DFT results

1. BaSnO3 (space group Imma), In substituting for Sn, 1 in 6: PBEsol substitution energy 2.21 eV
2. Cr2GaC MAX phase (space group P63/mmc), Hg substituting for Ga, 1 in 8: MACE-MPA-0 (machine-learned potential) substitution energy 1.32 eV
3. Zr6TiC7 (zirconium titanium carbide) (space group C2/m), scandium incorporated on the zirconium sublattice (site 1 of 3), on 1 of 18 sublattice sites: HSE06 substitution energy 1.19 eV
4. molybdenum monophosphide (space group P3m1), lead incorporated on the molybdenum sublattice, on 1 of 18 sublattice sites: r2SCAN substitution energy 6.11 eV
5. fergusonite YNbO4 (space group C2/c), Na substituting for Nb, 1 in 4: optPBE-vdW substitution energy 11.95 eV
6. scheelite-type scandium orthovanadate, tellurium incorporated on the vanadium sublattice, on 1 of 4 sublattice sites: r2SCAN+rVV10 substitution energy 6.27 eV
7. Rb2Cd2OSe2 (space group C2/m), phosphorus incorporated on the selenium sublattice, on 1 of 8 sublattice sites: MACE-MPA-0 (machine-learned potential) substitution energy 1.88 eV
8. LaIrNi2 intermetallic (space group R3m), iron incorporated on the iridium sublattice, on 1 of 8 sublattice sites: SOGGA (remark: doubtful: it includes the strain energy of another functional's geometry) substitution energy 0.90 eV
9. Pt2NiZn intermetallic (space group P4/mmm), silver incorporated on the nickel sublattice, on 1 of 8 sublattice sites: PBEsol (remark: doubtful: the cells may be in different spin or electronic states, so their differences needn't come from the stated change) substitution energy 0.55 eV
10. AlB2N3 (space group Pm), carbon incorporated on the nitrogen sublattice (site 4 of 6), on 1 of 36 sublattice sites: PET-OMat-S (machine-learned potential) substitution energy 3.16 eV
11. AuAgSn4 intermetallic (space group C2/m), arsenic incorporated on the tin sublattice, on 1 of 16 sublattice sites: r2SCAN substitution energy 0.21 eV
12. CsNaTiO3 (cesium sodium titanium oxide) (space group Cmcm), hydrogen incorporated on the oxygen sublattice (6-fold site), on 1 of 18 sublattice sites: MACE-MPA-0 (machine-learned potential) substitution energy 4.59 eV
13. zirconium monotelluride (space group P-6m2), indium incorporated on the zirconium sublattice, on 1 of 18 sublattice sites: OFR2 (remark: doubtful: it includes the strain energy of another functional's geometry) substitution energy 2.88 eV
14. Ti4Pt3NiGe4 (space group P-4m2), Sb substituting for Ge (4-fold site), 1 in 16: BEEF-vdW (remark: doubtful: it includes the strain energy of another functional's geometry) substitution energy 0.68 eV
15. MgH6Cu3O6Cl2 (space group P-3m1), phosphorus incorporated on the oxygen sublattice, on 1 of 18 sublattice sites: N12 (remark: doubtful: it includes the strain energy of another functional's geometry) substitution energy 4.13 eV
16. Cu2CoTi3S8 (copper cobalt titanium sulfide) (space group R-3m), arsenic incorporated on the sulfur sublattice (next to 1 Cu and 3 Ti), on 1 of 16 sublattice sites: r2SCAN+rVV10 (remark: doubtful: it includes the strain energy of another functional's geometry) substitution energy 2.04 eV